PBEsol predicts that the 180-degree domain wall lying in (110) in ferroelectric Pca21 Hf0.5Zr0.5O2 (with the tetragonal pattern kept and the polar layers in register, cations ordered in planes that alternate along c) (remark: not checked against measurements) has a barrier for the whole wall to move one step (with oxygen crossing the cation plane) of 572.4 mJ/m² and a change in polarization across the wall (with oxygen crossing the cation plane) of 134.1 μC/cm².

HSE06 gives near-interfacial arsenic vacancy in the HfO2/GaAs(110) system (5.0 Å deep in GaAs, measured from interface 1 (upper (110) face of GaAs against HfO2), 4 Ga neighbours) (remark: one site in one model; a metastable level; the defect moves or rebonds away from this site; this method missed its lab check) a vertical level above valence band of GaAs (charge -2 to -3) of 0.96 eV, a relaxation energy after the vertical transition (charge -2 to -3) of 0.27 eV, a vertical level above valence band of GaAs (charge -3 to -2) of 0.53 eV, a relaxation energy after the vertical transition (charge -3 to -2) of 0.16 eV and a mass-weighted displacement ΔQ between the charge states (-2/-3) of 3.1 amu^½ Å.

HSE06 predicts that an In atom (bonded to 4 O at 2.08 to 2.29 Å and 1 In at 3.00 Å; 2.0 Å from the defect's centre; 6.0 Å into the amorphous InGaZnO4 from the other interface) at an O vacancy (charge 0; 6.4 Å into the amorphous InGaZnO4 from the interface) in a stack of amorphous Al2O3 on amorphous InGaZnO4 (remark: one small model of the interface) has an intrinsic-atomic-orbital (IAO) charge of In (ground state) of 0.74 e.

PBEsol + Kubo-Greenwood gives a random distribution of Si on the Ca sublattice of calcium disilicide (R-3m) (concentration 18% on the calcium sublattice, 6.1 per 100 sites overall, frozen ions, orientationally averaged) (remark: the true value may be far higher, owing to localization; many defects may have changed form on relaxing; not fully relaxed) a residual resistivity of 240 μΩ cm and a residual resistivity per defect concentration of 40 μΩ cm per % of sites.

HSE06 gives the Ag interstitial in ζ-diniobium pentoxide (using elemental reference phases for the atomic chemical potentials) (remark: a lower state may be missing; an unsure finite-size correction; not checked against measurements) a formation energy with Fermi level at valence band top (charge +5) of -4.45 eV.

r2SCAN on HSE06 geometries predicts that a Mo atom occupying a Si lattice site in 4H-carborundum (P6_3mc) (4H polytype, charge -1, spin 3/2, on the quasi-cubic site of Si, about Cs symmetry, nucleus: Si with 4 C at 1.84 to 1.90 Å, 3.09 Å from the atom with the most spin, mean of 2 alike) (remark: the isotropic part lacks core polarization) has an isotropic ²⁹Si hyperfine coupling a of -23.0 MHz and an axial ²⁹Si hyperfine coupling b (A∥ = a + 2b) of -0.80 MHz.

r2SCAN gives an additional C atom in a-W4N (in one cell, at the highest saddle of the easiest endless path, with nearby atoms W 1.94, W 1.96, W 2.22, W 2.28, W 2.30 Å away, without zero-point energy) (remark: not checked against measurements; the glass itself settled at a site, which makes this unsure; a cell of the glass isn't fully settled; the settled glass's own saddles weren't calculated, which makes the barrier unsure; a most stable site has a host atom moved to another place, and a lower one may have been missed; for H in metallic glasses such barriers are mostly above the measured ones; a learned potential made the glass) an activation energy of diffusion of 2.48 eV.

HSE06 gives O interstitial in amorphous In-Ga-O (In:Ga = 1:2) (remark: a learned potential made the glass; not checked against measurements; it may sooner change its charge at some sites; a lower hop is often missed) a standard deviation over sites of the lowest single-hop barrier (charge -2, the spare oxide ion moves on) of 0.31 eV.